[hybrid DFT (HSE06)] Au2CaGe2Sc (space group #164): computed electronic band gap = 0.00 eV
[HSEsol] O4PtSn (space group #65), biaxially strained by +1.5% in the (100) plane, cell otherwise fixed: computed minimum direct band gap = 1.409 eV, E(ε) − E(0) = 10.44 meV atom⁻¹, avg. in-plane stress (+ = tension) = 9.604 GPa